[r2SCAN+rVV10] C15H12N2O in P-1: hole mass (at 13° from c) = 6.5 m_e, hole mass (at 33° from [11−1]) = 11 m_e, hole mass (at 19° from [1−10]) = 29 m_e
[r2SCAN+U] Ca3MnFe2O8 in P21: hole mass (along b) = 0.81 m_e, hole mass (along a) = 1.3 m_e
[r2SCAN] ZnSe2O5 in Pbcn: hole mass (along c) = 0.66 m_e, hole mass (along b) = 2.3 m_e, hole mass (along a) = 3.9 m_e
[r2SCAN+rVV10] PdBrF in R-3m: hole mass (in the ab plane) = 20 m_e, hole mass (along c) = 42 m_e
[r2SCAN] Y4Al4O11 in P1: hole mass (at 39° from b) = 0.66 m_e, hole mass (at 39° from the normal to the bc plane) = 1.0 m_e, hole mass (at 2° from the normal to the ab plane) = 48 m_e
[r2SCAN] In2WO6 in Pnnm: hole mass (along c) = 2.9 m_e, hole mass (along a) = 10 m_e, hole mass (along b) = 18 m_e
[r2SCAN+rVV10] C8H5F in P21: hole mass (at 8° from [101]) = 8.4 m_e, hole mass (along b) = 20 m_e, hole mass (at 10° from [10−1]) = 31 m_e
[r2SCAN] TlDy2CuS4 in Cmcm: hole mass (along a) = 0.66 m_e, hole mass (along b) = 0.80 m_e, hole mass (along c) = 2.8 m_e
[r2SCAN] Na2ZrGeSe4 in P2/m: hole mass (at 5° from a) = 0.24 m_e, hole mass (along b) = 0.88 m_e, hole mass (at 5° from the normal to the ab plane) = 5.2 m_e
[r2SCAN+U] Zn3CoFe8O16 in P-4m2: hole mass (in the ab plane) = 1.4 m_e
[r2SCAN] LiScNpS4 in Imma: hole mass (along b) = 2.1 m_e, hole mass (along c) = 8.2 m_e, hole mass (along a) = 15 m_e
[r2SCAN] Ag2Cr3NbS8 in P2/m: hole mass (at 7° from a) = 0.24 m_e, hole mass (at 7° from the normal to the ab plane) = 0.73 m_e, hole mass (along b) = 0.85 m_e
[r2SCAN+rVV10] C12H12N2O2S in P-1: hole mass (at 2° from c) = 3.7 m_e, hole mass (at 10° from a) = 6.6 m_e, hole mass (at 10° from the normal to the ac plane) = 26 m_e
[r2SCAN+rVV10] Tl2BiPuS4 in P2/m: hole mass (at 15° from a) = 44 m_e, hole mass (along b) = 50 m_e
[r2SCAN+rVV10] SrAs2Se4 in P1: hole mass (at 15° from [110]) = 0.55 m_e, hole mass (at 4° from [101]) = 2.5 m_e, hole mass (at 16° from [1−1−1]) = 5.0 m_e
[r2SCAN+U+rVV10] C4H12N2O10P2V2 in P21/c: hole mass (along b) = 3.7 m_e, hole mass (along c) = 45 m_e
[r2SCAN] Ba2(OH)2BrCl in P3m1: hole mass (in the ab plane) = 5.4 m_e
[r2SCAN+rVV10] LiHgPaCl6 in P-31c: hole mass (in the ab plane) = 13 m_e, hole mass (along c) = 7.5 m_e
[r2SCAN+rVV10] C14H18Cl3NO2S in P21: hole mass (along b) = 3.0 m_e
[r2SCAN+rVV10] CsGdTeSe in P63mc: hole mass (in the ab plane) = 0.58 m_e
[r2SCAN] Li2BaZrS4 in I-42m: hole mass (in the ab plane) = 1.4 m_e, hole mass (along c) = 1.0 m_e
[r2SCAN] Ba3YGa2O8 in C2/m: hole mass (along b) = 2.1 m_e, hole mass (at 6° from a) = 2.8 m_e, hole mass (at 6° from the normal to the ab plane) = 15 m_e
[r2SCAN+rVV10] Na3YBr6 in P21/c: hole mass (at 5° from the normal to the ab plane) = 1.1 m_e, hole mass (at 5° from a) = 5.2 m_e, hole mass (along b) = 7.4 m_e
[r2SCAN+U] LaCrSnO6 in P-31c: hole mass (in the ab plane) = 6.2 m_e, hole mass (along c) = 5.9 m_e